Simulation summary

## NbMoSe4 (space group Cm)
r²SCAN+rVV10 results
volume: 21.2 Å³ per atom